Computed values

- B2 GdCd, on the lattice of GdMg: PBEsol mean carrier speed at the Fermi energy 2.695 10⁵ m/s, maximum spin magnetic moment on a single atom 6.934 Bohr magnetons
- TaNbO4 (space group P21/c), -3% uniaxial strain along [100]: PBE density of states N(E) averaged over approximately EF ± 0.4 eV 0.429 states/eV per atom